DFT results

Sn3TaSe6Te2 (P2/m) / HSE06 / density of states within about 0.4 eV of the Fermi level 0.192 states/eV per atom
NbIr3 (P63/mmc, #194) / r2SCAN / density of states within about 0.4 eV of the Fermi level 0.377 states/eV per atom
Ti4AlAg3 (I4/mmm, #139) / PBEsol / density of states within about 0.4 eV of the Fermi level 1.162 states/eV per atom / shear modulus (Hill average) 40.84 GPa / Young's modulus (Hill average) 110.7 GPa / highest zone-centre vibration of the computed cell 312.7 cm⁻¹ / energy of mixing from TiAl and TiAg in the P4/mmm structure -0.881 meV/atom / Poisson's ratio (Hill average) 0.355
NiPdO2 (I4122, #98) / SCAN+rVV10 / density of states within about 0.4 eV of the Fermi level 0.329 states/eV per atom